r2SCAN+D3(BJ) predicts that CsK3H4O4 (P1) (remark: doubtful: it includes the strain energy of another functional's geometry) has a ΔE_mix vs. Cmc21 KHO and Cmc21 CsHO of 24.14 meV/atom.